At the r2SCAN level, SrCu$_2$Se$_2$ [No. 15] shows a mean electron effective mass of 0.39 electron masses.
According to r2SCAN, TaNb$_2$As$_3$ [No. 71] (at 3 gigapascals) has a density of states within about 0.2 eV of the Fermi level of 0.725 states/eV per atom.